Computed values

GGA-PBEsol run on HfK2F4BrCl in Cm, no. 8, under 3 GPa pressure finished: total (electronic + ionic) dielectric constant = 7.2
r²SCAN run on scheelite VScO4, ε_biax = +1.5% in the (001) plane finished: total (electronic + ionic) dielectric constant = 24.1